Calculations on Hf on Si's site next to Hf on Si's site in β-Si3N4 (P63/m) (charge -2) with r²SCAN (remark: such values missed their lab check) yield a Si 2p XPS binding energy shift from the pristine host (initial-state approximation, one atom 4.0 Å away from the defect center) of -0.88 eV, a Si 2p XPS binding energy shift from the pristine host (initial-state approximation, one atom 4.1 Å away from the defect center) of -1.49 eV and a N 1s XPS binding energy shift from the pristine host (initial-state approximation, one atom 4.2 Å away from the defect center) of -0.50 eV.